Calculated properties

Formula  Symmetry  Case  Theory  Remark  Result  experiment
K2H4CoSe2O10  P-1  -  HSE06  -  largest single-site spin moment (m_max) 2.731 μ_B; median optical excitation energy 14.26 eV  -
trigonal CdCrIO6  P-31c  FM spin arrangement  TASK  -  largest single-site spin moment (m_max) 3.010 μ_B  -
trigonal CrI6LiRb2  P-3m1  (0001)-plane biaxial strain: -2.25%  AM05+U+SOC  -  largest single-site spin moment (m_max) 3.368 μ_B; max. abs. orbital moment on a single atom 0.080 μ_B  -
trigonal cesium hexafluoromanganate(IV)  P-3m1  -  LDA  -  largest single-site spin moment (m_max) 2.632 μ_B  -
cubic thallium manganese fluoride  Pm-3m  -1% strain applied along the [001] axis  mBJ  -  largest single-site spin moment (m_max) 4.601 μ_B  unstrained TlMnF3 (cubic perovskite, Pm-3m): ordered moment = 4.9 μB (for Mn, 4.2 K, neutron diffraction)
orthorhombic Cu2MnSe4Si  Pmn2_1  -  r2SCAN  -  largest single-site spin moment (m_max) 4.316 μ_B  -
monoclinic Cr2O5Pb  P2_1/m  -  WC  not the ground state  largest single-site spin moment (m_max) 1.778 μ_B  -
tetragonal CoS2Zn  P-4m2  constrained to the ZnCoSe2 lattice  r2SCAN+rVV10  -  largest single-site spin moment (m_max) 2.311 μ_B  -
triclinic C8H12Cl4N4O2V2  P-1  under 2 GPa pressure  LDA+U  -  largest single-site spin moment (m_max) 1.006 μ_B  -
UNI  P4/nmm  -  rev-vdW-DF2+SOC  -  largest single-site spin moment (m_max) 1.580 μ_B; max. abs. orbital moment on a single atom 1.696 μ_B  -
NpCl3  P63/m  -  r2SCAN  -  largest single-site spin moment (m_max) 3.961 μ_B  -
rhombohedral FeIn2O6Sn  R3  -  r2SCAN+rVV10  -  largest single-site spin moment (m_max) 3.657 μ_B  -